HSE06-D3(BJ) on r2SCAN+rVV10 geometries predicts that an antiparallel bilayer of GaSe-type AlS on H-MoTe2 in AbA CbbC stacking (registry given bottom first, anions in caps, strained to a shared lattice constant a) (remark: not checked against measurements; sensitive to the layer spacing, which this method didn't relax) has an energy relative to AbA BaaB stacking of 17.87 meV per unit cell.